{"compound": "GaN:Hg (P6₃mc) with [Hg] = 6.1×10²⁰ cm⁻³ (1.39% of Ga sites)", "system": "periodic dopants in the neutral charge state, lattice vectors of the r2SCAN-relaxed undoped host, spin-orbit effects omitted", "method": "LAK on r²SCAN geometries", "remark": "not checked against measurements; its carriers are neither clearly free nor bound", "ΔE_C on doping (host-core aligned) [eV]": -0.020, "spectral weight retained by the conduction band edge [%]": 99, "Hg character of the CBM [%]": 1.6, "spin splitting at the bottom of the conduction band (E_minority − E_majority) [eV]": 0.019}